LDA + Kubo-Greenwood on PBEsol geometries run on amorphous Ta72Ti18N10, melt-quenched, atoms at rest (remark: the same calculation in r2SCAN missed its lab check on glasses; a learned potential made the glass) finished: residual (temperature-independent) part of the resistivity = 138 μΩ cm
PBEsol + Kubo-Greenwood run on rhodium aluminide (RhAl) [Pm-3m], random substitution of aluminum by magnesium, concentration 24% on the aluminum sublattice, 11.8 per 100 sites overall, frozen ions, orientationally averaged (remark: over 15% unsure, as the sampled cells differ; the extrapolation to zero broadening is over 20% unsure) finished: electrical resistivity in the T → 0 limit = 5.9 μΩ cm, ρ_res/c (c = defect concentration) = 0.50 μΩ cm per % of sites
r2SCAN + Kubo-Greenwood on PBEsol geometries run on copper (Cu) [Fm-3m], random substitution of copper by germanium, c = 5.8/100 per lattice site, no phonons, direction-averaged finished: electrical resistivity in the T → 0 limit = 14.9 μΩ cm, ρ_res/c (c = defect concentration) = 2.6 μΩ cm per % of sites
r2SCAN + Kubo-Greenwood on PBEsol geometries run on elemental ruthenium (Ru) [P63/mmc], random substitution of ruthenium by bromine, c = 3.1/100 per lattice site, no phonons, direction-averaged finished: electrical resistivity in the T → 0 limit = 30.8 μΩ cm, ρ_res/c (c = defect concentration) = 9.9 μΩ cm per % of sites
LDA + Kubo-Greenwood on PBEsol geometries run on trinickel aluminide (Ni3Al) [Pm-3m], randomly distributed Ni vacancies, defects on 5.8 out of 100 sites in the crystal or 8% of nickel positions, ferromagnetic start, no atomic motion, orientational average, majority and minority spins conducting in parallel (remark: spin mixing could raise it; spin-orbit coupling, which is left out, would probably raise it; any ferromagnetism of this host is weak, and may not be real) finished: electrical resistivity in the T → 0 limit = 37.9 μΩ cm, ρ_res/c (c = defect concentration) = 6.6 μΩ cm per % of sites
r2SCAN + Kubo-Greenwood on PBEsol geometries run on Rh [Fm-3m], randomly placed Ru atoms on Rh sites, 25.0 per 100 lattice sites, atoms at rest, averaged over directions finished: electrical resistivity in the T → 0 limit = 8.6 μΩ cm, ρ_res/c (c = defect concentration) = 0.34 μΩ cm per % of sites
LDA + Kubo-Greenwood on PBEsol geometries run on aluminium (Al) [Fm-3m], random substitution of aluminum by ruthenium, c = 12.0/100 per lattice site, no phonons, direction-averaged finished: electrical resistivity in the T → 0 limit = 69.0 μΩ cm, ρ_res/c (c = defect concentration) = 5.7 μΩ cm per % of sites
PBEsol + Kubo-Greenwood run on molybdenum (Mo) [Im-3m], random substitution of molybdenum by rhenium, c = 6.0/100 per lattice site, no phonons, direction-averaged (remark: spin-orbit coupling, which is left out, would probably raise it) finished: electrical resistivity in the T → 0 limit = 1.2 μΩ cm, ρ_res/c (c = defect concentration) = 0.20 μΩ cm per % of sites
PBEsol + Kubo-Greenwood run on cobalt disilicide (CoSi2) [Fm-3m], random substitution of cobalt by rhodium, concentration 36% on the cobalt sublattice, 12.1 per 100 sites overall, frozen ions, orientationally averaged finished: electrical resistivity in the T → 0 limit = 36.6 μΩ cm, ρ_res/c (c = defect concentration) = 3.0 μΩ cm per % of sites